When the (1-11) face of NaBi15O8F32 (space group P1, #1) is calculated with r2SCAN+rVV10, the surface energy is 0.47 J/m^2.
We ran DFT-r2SCAN on NiPtPb3 (space group Pnma, #62) and found that its ΔEf is -0.07 eV/atom.
When Rb2BaPt2(CN)8 (space group P4/mmm) is calculated with DFT-HSE06, the net spin moment is 0.00 μB per atom.
When K2BaV2(PO4)4 (space group P-1, #2) is calculated with r2SCAN+U, the theoretical VBM–CBM gap is 1.05 eV.
We ran DFT-r2SCAN on the (112) face of Ca9Y2O12 (space group C2/m, #12) and found that its surface energy is 0.79 J/m^2.
We ran r2SCAN+rVV10 on a neutral vacant As site in (AsH3)(H2S)7(As4S4)4 (space group P1, #1) and found that its change in total cell magnetization due to one vacancy is 1 Bohr magnetons.
When Cd2Zn5Cl12 (space group Cm, #8) is calculated with r2SCAN+rVV10, the net spin moment is 0.00 μB per atom.
When Y3Zr3CoSn2 (space group P-62m, #189) is calculated with DFT-r2SCAN, the net spin moment is 0.43 μB per atom.
When Ni(BF4)F (space group C2/c) is calculated with r2SCAN+U, the net spin moment is 0.00 μB per atom.
We ran DFT-r2SCAN on Mg2ScO2(BO3) (space group Pbam, #55) and found that its ΔEf is -3.14 eV/atom.
When WPtSi4 (space group Cmce, #64) is calculated with DFT-r2SCAN, the theoretical VBM–CBM gap is 0.00 eV.
We ran DFT-PBEsol on KSc3O4 (space group R-3m, #166) and found that its rigidity modulus is 84 GPa and its modulus of elasticity is 209 GPa.
When orthorhombic perovskite yttrium indium oxide is calculated with DFT-HSE06, the ΔEf is -2.62 eV/atom.
We ran DFT-r2SCAN on Th3N4 (space group R-3m) and found that its net spin moment is 0.00 μB per atom.
When a neutral vacant O site in Tl2Ag5O6 (space group P-31m, #162) (O-rich) is calculated with DFT-r2SCAN, the E_form is 0.76 eV.
We ran DFT-r2SCAN on the (111) face of NiSn2 (space group Fm-3m, #225) (no spin) and found that its surface energy is 0.65 J/m^2.
We ran DFT-HSE06 on In2Se5 (space group C2/c) and found that its theoretical minimum direct band gap is 1.92 eV.
We ran DFT-HSE06 on AcAlP2 (space group Pnma, #62) and found that its theoretical minimum direct band gap is 0.49 eV.
When the (112) face of TbNi2Sb2 (space group P4/nmm, #129) is calculated with learned potential, on a structure that it relaxed and DFT didn't, the ΔE_C* (MLFF energy and relaxation, not DFT-relaxed) is 2.61 eV, the ΔE_O* (MLFF energy and relaxation, not DFT-relaxed) is -0.75 eV and the E_ads(C) − E_ads(O) from an MLIP (MLIP-relaxed structure, no DFT relaxation) is 3.36 eV.
When Mg2Ni2Ta2O9 (space group Pbcn, #60) is calculated with r2SCAN+U, the average volume per atom is 10.7 Å³/atom.
When YMnBi2 (space group P-3m1, #164) is calculated with DFT-r2SCAN, the ΔEf is -0.48 eV/atom.
When LiBa8Cu3(AsO4)7(SO4) (space group P1, #1) is calculated with r2SCAN+U, the ρ_calc is 4.40 g cm⁻³.
When LiMg6InO8 (space group I4/mmm, #139) is calculated with r2SCAN+rVV10, the rigidity modulus is 122 GPa and the modulus of elasticity is 293 GPa.
When the (10-10) face of Mn3Co2As5 (space group P6_3/mmc, #194) is calculated with DFT-r2SCAN, the vacuum work function is 4.96 eV.